DFT results

Compound; Method; Result
W2B(101)/SnO2(101); r²SCAN+rVV10; "minimum interfacial distance 1.86 Å; interfacial dipole shift -1.39 eV"
Pt(100)/BaTe(100); r²SCAN+rVV10; "minimum interfacial distance 2.62 Å; interfacial dipole shift 2.79 eV"
Bi2TeO6(010)/c-BN(100) junction, fit 2; r²SCAN+rVV10 with HSE06 band edges; "ΔE_v (Bi2TeO6 relative to BN) -1.63 eV; ΔE_c (Bi2TeO6 relative to BN) -4.46 eV"
Si(110) contacted by HfN; r2SCAN; interfacial energy σ 1.31 J m-2